Simulation summary

When a Pnma TiSi (110) contact to P6_3/mmc K3Bi (10-11) is calculated with r²SCAN+rVV10 with HSE06 band edges (remark: this method failed a lab check: a barrier's change between two metals on one substrate), the electron barrier height is -0.39 eV.
We ran r²SCAN+rVV10 with HSE06 band edges on Fm-3m ZrN(100) on Pnma YCuS2(100) (remark: this method failed a lab check: a barrier's change between two metals on one substrate) and found that its electron barrier height is 0.24 eV and its hole barrier height is 2.42 eV.
When BP (001) with a Fe3Si overlayer is calculated with r²SCAN with HSE06 band edges (remark: this method failed a lab check: a barrier's change between two contacts on one III–V crystal; this method failed a lab check: a barrier's change between two nitrides or other such compounds on Si or Ge), the electron barrier height is 1.21 eV and the hole barrier height is 0.74 eV.
When P4/nmm ZrS(001) on P41212 SiO2(001) is calculated with r²SCAN+rVV10 with HSE06 band edges (remark: this method failed a lab check: a barrier's change between two metals on one substrate), the electron barrier height is 2.23 eV and the hole barrier height is 5.32 eV.
We ran HSE06 on Si(111)/WSi2(110) heterointerface with B atoms occupying Si sites (2D concentration of 1.95×10¹⁴ atoms per cm²) (remark: a lone dopant may differ; an idealized interface; the same calculation in r2SCAN failed its lab check) and found that its ΦBn is 0.95 eV and its φB,p is 0.21 eV.
We ran r²SCAN with HSE06 band edges on YIn3 on Ge(001) (remark: this method failed its lab check) and found that its electron barrier height is 0.24 eV and its hole barrier height is 0.41 eV.
When AlGaN2 (000-1) with a Sr overlayer is calculated with r²SCAN with HSE06 band edges (remark: this method failed its lab check), the electron barrier height is 2.62 eV and the hole barrier height is 1.57 eV.
We ran r²SCAN with HSE06 band edges on diamond (100) with a LaIr5 overlayer (remark: this method failed its lab check) and found that its electron barrier height is 4.12 eV and its hole barrier height is 1.17 eV.
When GaAs (100) with a CrB overlayer is calculated with r²SCAN with HSE06 band edges (remark: this method failed its lab check), the electron barrier height is 0.46 eV and the hole barrier height is 0.77 eV.
When Si (111) with a Sc5Si3 overlayer, with As segregated at the interface is calculated with r²SCAN with HSE06 band edges (remark: this method failed its lab check), the electron barrier height is 0.19 eV and the hole barrier height is 0.93 eV.
When a Fm-3m Ca (110) contact to Pna2_1 CdP2 (100) is calculated with r²SCAN+rVV10 with HSE06 band edges (remark: this method failed a lab check: a barrier's change between two metals on one substrate), the electron barrier height is 0.48 eV and the hole barrier height is 1.64 eV.
When HfGa3 on In2AsP(001) is calculated with r²SCAN with HSE06 band edges (remark: this method failed its lab check), the electron barrier height is -0.14 eV and the hole barrier height is 0.89 eV.
We ran r²SCAN+rVV10 with HSE06 band edges on an I4/mmm MoSi2 (101) contact to I-4 BPO4 (100) (remark: this method failed a lab check: a barrier's change between two metals on one substrate) and found that its electron barrier height is 2.70 eV and its hole barrier height is 6.94 eV.
When ZrN on c-BN(001) is calculated with r²SCAN with HSE06 band edges (remark: this method failed its lab check), the electron barrier height is 3.04 eV and the hole barrier height is 2.74 eV.
When Sn in place of Si at the interface of C54-TiSi2(010) on Si(001) (1.35×10¹⁴ per cm²) is calculated with HSE06 (remark: an idealized interface; the same calculation in r2SCAN failed its lab check), the ΦBn is 0.36 eV and the φB,p is 0.79 eV.
We ran r²SCAN+rVV10 with HSE06 band edges on Im-3m Ta(110) on I4/mmm Sr2TiO4(001) (remark: this method failed a lab check: a barrier's change between two metals on one substrate) and found that its electron barrier height is -0.09 eV and its hole barrier height is 3.63 eV.